DFT results

r²SCAN with spin–orbit coupling + Boltzmann transport with a constant mean free path predicts that Co2ZrSi2 (I4/mmm, tetragonal) (r2SCAN-optimized geometry) (remark: not checked against measurements) has a transverse orbital magnetoresistance ratio averaged over three axes for field times mean free path of 100 T nm of 0.76 %, a transverse orbital magnetoresistance ratio averaged over three axes for field times mean free path of 1000 T nm of 29 %, a three-axis-averaged longitudinal orbital magnetoresistance at Bλ = 100 T·nm of 0.26 % and a three-axis-averaged longitudinal orbital magnetoresistance at Bλ = 1000 T·nm of 8.2 %.
ωB97M(2) with measured sublimation enthalpies and rev-vdW-DF2's formation energy of the solid gives the reaction Ta(CH3O)5(g) + 2 SiH2Cl2(g) → TaSi2(s) + 5 CO(g) + 15/2 H2(g) + 4 HCl(g) (remark: the same calculation in ωB97M-V missed its lab check) a ΔH(298 K) of reaction of 10.32 eV.
r²SCAN + a Boltzmann size-effect model predicts that Al3Ni (Pnma) ((110) top surface, current in that plane and perpendicular to [001], single crystal with fully diffuse surfaces) (remark: not checked against measurements; its bulk resistivity comes from a calculation that missed its lab check) has a ρ(295 K) of a square wire, w = h = 5 nm of 46.0 uOhm cm, a ρ(295 K) of a square wire, w = h = 10 nm of 29.4 uOhm cm and a ρ(295 K) of a square wire, w = h = 20 nm of 21.0 uOhm cm.
r²SCAN + a Boltzmann size-effect model predicts that Al (Fm-3m) (averaged over orientations, single crystal with fully diffuse surfaces) has a thin-film resistivity at 295 K and 5 nm thickness of 6.81 uOhm cm, a thin-film resistivity at 295 K and 10 nm thickness of 4.65 uOhm cm, a thin-film resistivity at 295 K and 20 nm thickness of 3.44 uOhm cm and a thin-film resistivity at 295 K and 50 nm thickness of 2.65 uOhm cm.
r²SCAN on HSE06 geometries gives a N–O defect pair (N_{C}–O_{i}) in 4H-SiC (P63mc, hexagonal) (4H polytype, charge 0, spin 1/2, on the quasi-cubic site of C, about Cs symmetry, nucleus: Si with 1 O at 1.62 Å, 2 C at 1.85 Å and 1 N at 1.95 Å, with the most spin) (remark: this charge is never the stable one) a net spin within the atom's Voronoi cell of 0.283 electrons.
r²SCAN+rVV10 predicts that the reaction Al-O + NH3 → Al-NH2 + H-O of one molecule with one Al-O bond in amorphous Al2O3 (at one 1.82 Å bond picked as typical, with the attacked Al bonded to 5 O, and the leaving O to 3 Al at angles of 118° and 132° to the bond, with the molecule beside it, before it reacts) (remark: a learned potential made the glass; other bonds change too) has a distance of the departing oxygen atom from the attacked aluminum atom of 1.73 Å, an Al–N_mol distance at the attacked Al of 2.66 Å, an internuclear distance r from the transferred H to the N of the attacking molecule of 1.05 Å and a distance between the leaving O and the transferred H of 2.27 Å.
harmonic transition-state theory on RPBE//rev-vdW-DF2 gives AlH2I(ads) → AlHI(ads) + H(ads) on Al-terminated θ-phase CuAl2(001) a 200 °C forward rate constant, log10(k/s⁻¹) of 11.1, a 300 °C forward rate constant, log10(k/s⁻¹) of 11.4, a 400 °C forward rate constant, log10(k/s⁻¹) of 11.7, a log10(k_rev/s⁻¹) at 300 °C, per site at unit coverages of 12.0 and a log10 of the reactive sticking coefficient at 300 °C of 0.0.
PBEsol on HSE06 geometries predicts that interstitial Al in wurtzite AlN (charge +2, spin 1/2, about C3v symmetry, nucleus: N with 4 Al at 1.88 to 1.90 Å, 2.71 Å from the atom with the most spin, mean of 3 alike) (remark: this charge is never the stable one; the sign means little, as η is near 1) has a ¹⁴N NQCC of 0.15 MHz.